Calculated properties

At the r2SCAN on r2SCAN+rVV10 geometries level, an O atom (in C9H17HfN2O3; bonded to C and O) of the adsorbed product of the step O-Hf(C5H5)(NMe2)2* + O3 → O-Hf(NMe2)2(C5H5O3)* (earlier: HfCp(NMe2)3 binds at O-H and loses NMe2 as HNMe2) on (101) surface of α-cristobalite SiO$_{2}$ with a single-silanol density of 4.9 nm⁻² (θ = 0.61 nm⁻²) (remark: the product may have lower forms) shows a ground-state Bader charge of O of -0.57 e.